r²SCAN run on monoclinic Ta4Hf4GeSi8As3SeS3 in Cm finished: density = 8.92 g/cc, E_hull (compound itself excluded from the hull) = 40 meV per atom, E_coh = 5.77 eV per atom, density of states at the Fermi level = 0.20 per eV per atom
r²SCAN run on monoclinic Bi6Sn9OSe2(010) surface in Cm (remark: perhaps lowered by a distortion) finished: γ_surf = 0.31 J/m²
r²SCAN run on TiPd4Zn3 in P21 finished: shear modulus = 53 GPa, elastic modulus (E) = 143 GPa
r²SCAN+rVV10 run on triclinic Sn7Hf5O24 in P1 finished: net magnetic moment μ = 0.00 μB per atom
r²SCAN+U run on tetragonal MoCrGaO6 in P42nm finished: shear modulus = 107 GPa, elastic modulus (E) = 276 GPa
r²SCAN+U run on tetragonal MgO in I4/m finished: density = 2.38 g/cc [experiment: MgO (Fm-3m): density = 3.581 g/cm³]
GGA-PBEsol run on tetragonal Ni2AcB2(001) surface in I4/mmm, spin-paired calculation finished: γ_surf = 1.53 J/m²
r²SCAN run on orthorhombic InTb3Se6 in Pnnm finished: density = 7.22 g/cc, E_hull (compound itself excluded from the hull) = 16 meV per atom
r²SCAN+D4 run on rhombohedral Fr3SbTe3 in R3m finished: calculated Eg = 1.51 eV
r²SCAN with the RPA's correction run on rhombohedral Zr2MgLi2N4 in R-3m, neutral nitrogen vacancy finished: RPA-corrected nitrogen vacancy formation energy = 4.01 eV
r²SCAN+rVV10 run on tetragonal Ga3BaLiN4 in P42/m finished: net magnetic moment μ = 0.00 μB per atom
r²SCAN+rVV10 run on LiBeSb in P63mc, interstitial H finished: binding energy of a single interstitial H atom = -1.18 eV, lattice volume expansion due to a single hydrogen interstitial = 11.0 Å³, net cell magnetic moment change ΔM for one added H atom = 0.00 μ_B
G0W0@HSE06 run on ZrTiSe4 in P2/m, start: HSE06 finished: minimum direct G0W0 band gap (HSE06 starting point) = 0.89 eV, minimum direct gap minus fundamental gap (G0W0 on HSE06) = 0.20 eV
r²SCANh run on rhombohedral Ta7Li4PoO22 in R3 finished: net magnetic moment μ = 0.00 μB per atom
rev-vdW-DF2 run on monoclinic PtNaAsSeS in P21 finished: ΔHf = -0.60 eV per atom
r²SCAN+rVV10 run on Na7Mg8CdOF23 in P1 finished: hole polaron level above the VBM = 3.24 eV, STH binding energy = 1.59 eV
the study of a defect (r²SCAN, against HSE06's band edges) run on orthorhombic SnRbBr3 in Pnma, interstitial hydrogen atom finished: defect formation energy at mid-gap under the most favorable growth conditions = 0.94 eV
r²SCAN run on MgZn2N2 in P-3m1, interstitial Cu (remark: may include the filling of a band) finished: binding energy of a single interstitial Cu atom = -3.39 eV
r²SCAN run on monoclinic Zn2Cd2PSeSBr in P21 finished: r2SCAN-calculated ε_inf = 5.88
DFT-LDA run on La2TbAu2As4 in C2/m, neutral Tb vacancy (remark: 4f moments left out) finished: change in total supercell magnetisation on introducing a vacancy = 0.00 μ_B
r²SCAN run on rhombohedral Pt4Ni3 in R3 finished: calculated Eg = 0.00 eV
HSE run on rhombohedral WZn3O6 in R-3 finished: calculated smallest valence-to-conduction band separation at the same k-point = 4.08 eV, calculated band-gap energy (incl. SOC) = 3.85 eV
r²SCAN+rVV10 run on monoclinic Mg3TeSe2(010) surface in Cc finished: γ_surf = 0.54 J/m²
r²SCAN run on monoclinic Ni20Mo3B6(100) surface in C2/m, spin-paired calculation finished: γ_surf = 2.56 J/m²